alpha-Al2O3 (R-3c), Ge on Al's site next to Y on Al's site, charge 0, spin 1/2, about C3 symmetry, nucleus: O with 4 Al at 1.86 to 2.00 Å, 4.73 Å from the atom with the most spin, mean of 3 alike
functional: PBEsol on HSE06 geometries
remark: this charge is never the stable one
¹⁷O hyperfine coupling (Axx + Ayy + Azz)/3: -5.37 MHz
axial component of the ¹⁷O hyperfine tensor, (A∥ − A_iso)/2: -0.68 MHz
¹⁷O nuclear quadrupole coupling e²Qq/h: 2.35 MHz
spin density integrated over the atom's Voronoi cell: 0.005 electrons

m-HfO2, defect pair of Li at an interstitial site and an In-for-Hf substitution, charge +1, spin 1/2, about C1 symmetry, nucleus: O with 3 Hf at 2.13 to 2.16 Å and 1 O at 2.33 Å, with the most spin
functional: r²SCAN on HSE06 geometries
remark: in a test radical the isotropic part was over 25% off the all-electron value
¹⁷O hyperfine coupling (Axx + Ayy + Azz)/3: -70.6 MHz
axial component of the ¹⁷O hyperfine tensor, (A∥ − A_iso)/2: -69.9 MHz